crystal, space group, theory, shear modulus [GPa], Young's modulus of elasticity [GPa]
Nb4Sn3, I4/mmm, r2SCAN, 72, 186
Heusler MgNi2Sn, -, r2SCAN, 55, 145
Rh3Ir, "I4/mmm, No. 139", r2SCAN, 182, 457
Li3Au3Sn2, "R3m, No. 160", r2SCAN, 15, 42
Ta5Sb4, "I4/m, No. 87", r2SCAN, 59, 150
Ti4GaC3, "P63/mmc, No. 194", r2SCAN, 149, 353
V3SiC, "Cmcm, No. 63", r2SCAN, 125, 318
Sc5Zr3N8, "R-3m, No. 166", r2SCAN, 173, 416